DFT results

| Compound | Symmetry | Functional | Energy of formation [eV per atom] |
|---|---|---|---|
| LaCo₂Ni₃ | Cmmm, orthorhombic | DFT (r2SCAN) | -0.12 |